Within r²SCAN, substitutional Bi on the Al site in rhombohedral AlLaO3 (net spin 0 μB at charge +2 and 1 μB at charge +1) (remark: one charge is never the lowest (negative U); such energies were too low in their lab check) is found to have a vertical emission energy if radiative (electron capture at charge +2) of 0.79 eV, a vertical photoionization energy (electron release from charge +1) of 3.28 eV, a vertical emission energy if radiative (hole capture at charge +1) of 1.11 eV and a vertical photoionization energy (hole release from charge +2) of 3.60 eV.
A Sc<sub>Ge</sub> center in argutite (GeO<sub>2</sub>) (net spin 1 μB at charge 0 and 0 μB at charge -1) was studied in DD-r2SCAN (remark: from an extrapolated curve; such values missed their lab check), where its relaxation energy (charge 0, from the geometry of charge -1) equals 1.30 eV and its Huang Rhys factor (charge 0, from the geometry of charge -1) equals 28.
Within HSE, a Cr<sub>Y</sub> center in YAG (Y<sub>3</sub>Al<sub>5</sub>O<sub>12</sub>) [Ia-3d] (remark: less sure for a partly filled d or f shell; the carriers may be the host's own; a charge may not be stable; the host's gap may be too narrow; this method missed its lab check) is found to have a transition level above valence band (+2/+1) of 0.50 eV and a transition level below conduction band (+2/+1) of 5.79 eV.
K on Rh's site in RhSi [Pnma] (rich limits set by the pure elements or spontaneous vacancies, ignoring other compounds) was studied in r²SCAN (remark: not checked against measurements), where its solution energy (Rh-rich, K from bulk K) equals 6.04 eV and its solution energy (Si-rich, K from bulk K) equals 4.35 eV.